Computed values

ordered Hf0.5Zr0.5O2 [Pc, no. 7], H in an interstitial position adjacent to an Y atom occupying a Zr lattice site (H_i–Y_Zr), -2 charge state, polar o-phase, Hf and Zr ordered on alternate (001) planes; DFT (r2SCAN) (remark: such values missed their lab check, which had only other elements); initial-state Zr 3d core-level binding energy shift relative to the pristine crystal for an atom 2.6 Å from the defect center: -0.28 eV
monoclinic ZrO2 [P21/c, no. 14], N atom occupying an O lattice site adjacent to a Mg atom occupying a Zr lattice site (N_O–Mg_Zr), O site (3 × Zr, 2.05–2.16 Å), q = +3; DFT (r2SCAN) (remark: such values missed their lab check, which had only other elements); initial-state Zr 3d core-level binding energy shift relative to the pristine crystal for an atom 2.9 Å from the defect center: 0.90 eV; initial-state Zr 3d core-level binding energy shift relative to the pristine crystal for an atom 3.4 Å from the defect center: 0.50 eV; initial-state Zr 3d core-level binding energy shift relative to the pristine crystal for an atom 3.8 Å from the defect center: 0.76 eV